Simulation summary

We ran RPBE//r2SCAN+rVV10 on the etch step (*Si)2SiF2 + HF(g) + HF(g) → (*Si)SiF3 + *SiH + HF(g) (HF breaking the Si-Si back bond, with a second HF as the proton's relay; once the site has reacted with 1 HF) on H-terminated Si(100)-(2×1), one H per dimer atom (1.18 nm² cell) (remark: not checked against measurements) and found that its total adsorption energy of both molecules before reaction, negative if bound is -0.17 eV.

When the etch step (*O)3Ti(OH) + HF(g) + H2O(g) → (*O)3TiF + H2O(g) + H2O(g) (HF replacing OH, with H2O as the proton's relay; Ti in place of the reacting Si atom) on α-cristobalite SiO₂(101) slab terminated by 4.9 single Si–OH groups per nm² of surface (1.63 nm² cell) is calculated with HSE06-D3(BJ)//r2SCAN+rVV10 with a ωB97M-V cluster correction (remark: not checked against measurements; a lower adsorbed state, with the proton already passed, may exist), the total adsorption energy of the two co-adsorbed reactants (negative for exothermic adsorption) is -1.37 eV.